Within r2SCAN meta-GGA, ScAl8 (I4/mmm) is found to have a g(E_F) of 0.43 per eV per atom.

Within r2SCAN meta-GGA, Pd₆NiSb (C2/m, monoclinic) is found to have a g(E_F) of 0.41 per eV per atom.

Cu₆Ca₃As₅ (Pmmn, orthorhombic) was studied in r2SCAN meta-GGA, where its g(E_F) equals 0.28 per eV per atom.

Within r2SCAN meta-GGA, Ca2NiIn3 (Pmm2) is found to have a g(E_F) of 0.51 per eV per atom.

Ca5Mg2Zn (Pbam) was studied in r2SCAN meta-GGA, where its g(E_F) equals 0.82 per eV per atom.

AuHf₄Si₄ (C2/m, monoclinic) was studied in r2SCAN meta-GGA, where its g(E_F) equals 0.36 per eV per atom.

Al₅Ir₆Zr (Cmmm, orthorhombic) was studied in r2SCAN meta-GGA, where its g(E_F) equals 0.24 per eV per atom.

Within r2SCAN meta-GGA, TaV5S2 (Immm) is found to have a g(E_F) of 0.72 per eV per atom.